Calculated properties

amorphous-phase InGaZnO$_4$, O atom (bonded to 1 In, 1 Ga and 2 Zn; 3.26 Å from the defect) at an O vacancy holding one H (charge -1; as H on metal; the missing O was bonded to 2 Ga and 2 Zn; nearest metals Zn at 2.0 Å, Ga at 2.0 Å, Zn at 2.0 Å, Ga at 2.4 Å and Zn at 3.3 Å) / LAK on r²SCAN geometries (remark: such values missed their lab check; a learned potential made the glass; metals trap two of the electrons, and in HSE06 such forms are almost never as stable as charge +1) / ¹⁷O C_Q -2.17 MHz